Simulation summary

r2SCAN+rVV10 with HSE06 band edges gives Rh on Ga's site in GaAlSb2 (P-4m2) (an ordered alloy) (remark: a lower state may be missing) a ZPL for capture of a valence-band hole (initial charge state -1) of 0.71 eV, a lattice relaxation energy for hole capture by the -1 charge state of 0.11 eV, an avg. phonon energy (h⁺ capture at q = -1) of 19 meV, a lower bound to the Huang-Rhys S factor for hole capture at a centre in charge state -1 of 6.0, a classical barrier height E_b for nonradiative h⁺ capture at q = -1 of 0.80 eV and an emission bandwidth at 300 K for hole capture by a center of charge -1 of 0.18 eV.